Computed values

[r²SCAN] IrSnSe4 [C2/m], (100) biaxial strain, ε = -0.8%: N(E) within ~0.2 eV of EF = 0.625 states/eV per atom
[PBEsol] Au2Ag2SnSb [I4mm], at the lattice parameters of Au2Cu2SnSb: N(E) within ~0.2 eV of EF = 0.297 states/eV per atom
[r2SCAN+rVV10] Sc3Ir2Cu [Cmmm]: N(E) within ~0.2 eV of EF = 0.486 states/eV per atom
[r2SCAN+SOC] YMgLa2 [Fm-3m], at the lattice parameters of CaMgLa2: N(E) within ~0.2 eV of EF = 1.240 states/eV per atom, Fermi velocity averaged over the Fermi surface = 3.115 10⁵ m/s
[LDA (VWN)] Co3Rh [Pm-3m], at the lattice parameters of Ir3Rh: N(E) within ~0.2 eV of EF = 1.525 states/eV per atom, Fermi velocity averaged over the Fermi surface = 2.747 10⁵ m/s, spin polarisation near the Fermi level = -65.31 %, maximum site-projected spin moment = 1.951 μ_B
[HISS+SOC] D022 TaAl3 [I4/mmm]: N(E) within ~0.2 eV of EF = 0.101 states/eV per atom
[HSE12s+SOC] ordered Zr0.5Ti0.5CoCuIn [P-4m2], under biaxial strain of +1.6% in the (110) plane, other dimensions fixed: N(E) within ~0.2 eV of EF = 0.405 states/eV per atom, strain energy = 6.302 meV atom⁻¹, average of the two in-plane principal stresses (tension taken as positive) = 3.911 GPa
[AM05] HfScB4 [P6/mmm]: N(E) within ~0.2 eV of EF = 0.218 states/eV per atom
[HSE06] Y2Fe4Si3Ge [Amm2], +2.4% biaxial strain in the (001) plane, other dimensions held: N(E) within ~0.2 eV of EF = 0.344 states/eV per atom, strain energy = 20.21 meV atom⁻¹, average of the two in-plane principal stresses (tension taken as positive) = 8.670 GPa
[r²SCAN] Sc3S2 [R-3m], +2.4% uniaxial deformation along [0001], cell otherwise fixed: N(E) within ~0.2 eV of EF = 0.864 states/eV per atom, direction-averaged Drude plasma frequency = 2.353 eV, ab-plane unscreened plasma frequency = 2.188 eV, unscreened plasma frequency along c = 2.654 eV, direction-averaged ρλ = 21.95 10⁻¹⁶ Ω m², bulk resistivity × MFP, basal plane = 24.04 10⁻¹⁶ Ω m²
[PBEsol] RbMoSeO6 [P312], ε_[11-20] = +1%, uniaxial: N(E) within ~0.2 eV of EF = 0.195 states/eV per atom, strain energy = 0.014 meV atom⁻¹, axial stress under uniaxial loading (tensile positive) = 1.018 GPa
[PBEsol] L12 Pt3In [Pm-3m]: N(E) within ~0.2 eV of EF = 0.756 states/eV per atom, Fermi velocity averaged over the Fermi surface = 3.936 10⁵ m/s
[OFR2] ScCo2In [Fm-3m]: N(E) within ~0.2 eV of EF = 0.382 states/eV per atom, Fermi velocity averaged over the Fermi surface = 2.773 10⁵ m/s
[WC] Hf2PtNi [Amm2]: N(E) within ~0.2 eV of EF = 0.588 states/eV per atom, Fermi velocity averaged over the Fermi surface = 3.604 10⁵ m/s
[HSE06] La2AsSe [Pmmn]: N(E) within ~0.2 eV of EF = 0.259 states/eV per atom
[HSEsol] iridium monoboride [P4/nmm]: N(E) within ~0.2 eV of EF = 0.230 states/eV per atom, Fermi velocity averaged over the Fermi surface = 6.856 10⁵ m/s
[PBEsol] orthorhombic tungsten monoboride, ε_[010] = +2.4%, uniaxial: N(E) within ~0.2 eV of EF = 0.409 states/eV per atom, Fermi velocity averaged over the Fermi surface = 6.708 10⁵ m/s, strain energy = 5.913 meV atom⁻¹, axial stress under uniaxial loading (tensile positive) = 7.649 GPa
[optB88-vdW] CaTi2Ir2 [I4/mmm]: N(E) within ~0.2 eV of EF = 0.833 states/eV per atom
[LDA] Pt4Hg [R-3m]: N(E) within ~0.2 eV of EF = 1.290 states/eV per atom
[v2-sregTM] La2InSi [P4/mmm]: N(E) within ~0.2 eV of EF = 0.658 states/eV per atom, Fermi velocity averaged over the Fermi surface = 3.943 10⁵ m/s
[r²SCAN] Ni2Ag3 [R-3m], at the lattice parameters of Pt2Ag3: N(E) within ~0.2 eV of EF = 0.767 states/eV per atom, spin polarisation near the Fermi level = -63.59 %, maximum site-projected spin moment = 0.927 μ_B
[BEEF-vdW] Pt2CuLi [Fm-3m]: N(E) within ~0.2 eV of EF = 0.694 states/eV per atom, Fermi velocity averaged over the Fermi surface = 3.707 10⁵ m/s, GH = 30.31 GPa, VRH-averaged elastic modulus E = 84.54 GPa, stiffness matrix element C11 = 139.9 GPa, stiffness matrix element C12 = 130.5 GPa
[LDA] ScMgLa2 [Pmm2]: N(E) within ~0.2 eV of EF = 1.333 states/eV per atom, Fermi velocity averaged over the Fermi surface = 2.210 10⁵ m/s
[r²SCAN] LaAg2Al2 [I4/mmm], ε_[110] = +2%, uniaxial: N(E) within ~0.2 eV of EF = 0.538 states/eV per atom, strain energy = 1.717 meV atom⁻¹, axial stress under uniaxial loading (tensile positive) = 1.281 GPa
[HSE06] LuCoIrGe2 [I-4m2], (001) biaxial strain, ε = +0.75%: N(E) within ~0.2 eV of EF = 0.223 states/eV per atom, strain energy = 1.565 meV atom⁻¹, average of the two in-plane principal stresses (tension taken as positive) = 2.059 GPa
[MS-B86bl] copper monoxide [P4_2/mmc]: N(E) within ~0.2 eV of EF = 0.535 states/eV per atom, Fermi velocity averaged over the Fermi surface = 3.086 10⁵ m/s
[WC] cubic Heusler MnNi2Ga: N(E) within ~0.2 eV of EF = 0.684 states/eV per atom, Fermi velocity averaged over the Fermi surface = 4.122 10⁵ m/s, spin polarisation near the Fermi level = -30.78 %, maximum site-projected spin moment = 3.192 μ_B [experimental value: ordered moment = 2.27 μB (for Mn, 230 K, Mn on Mn site)]
[r²SCAN] Ba3GeN [Pm-3m], at the lattice parameters of Ba3SnN: N(E) within ~0.2 eV of EF = 1.478 states/eV per atom, direction-averaged Drude plasma frequency = 2.705 eV, direction-averaged ρλ = 16.38 10⁻¹⁶ Ω m²
[OFR2] Ba3GaO [Pm-3m]: N(E) within ~0.2 eV of EF = 0.955 states/eV per atom
[LDA] CaNiAuSi2 [I-4m2]: N(E) within ~0.2 eV of EF = 0.519 states/eV per atom
[revTPSS] TiRu5Al4 [P4/mmm]: N(E) within ~0.2 eV of EF = 0.751 states/eV per atom
[r²SCAN] TiMo2Se6 [P3m1]: N(E) within ~0.2 eV of EF = 0.156 states/eV per atom